First-principles data

formula & space group & system & theory & remark & substitution energy [eV] \\
\hline
Fe3Al2Si3 & P-1 & point defect Ta_Fe (12-fold site), on 1 of 12 sublattice sites & GGA-PBEsol & - & 3.36 \\
SrCuAs & P6_3/mmc & point defect Zn_Cu, on 1 of 8 sublattice sites & r2SCAN meta-GGA & - & 0.50 \\
Ag5ZnIn & P4/mmm & point defect Mg_In, on 1 of 4 sublattice sites & r²SCAN+rVV10 & - & -0.24 \\
Sc4Ge3 & I-43d & point defect In_Ge, on 1 of 12 sublattice sites & LAK & doubtful: it includes the strain energy of another functional's geometry & 1.54 \\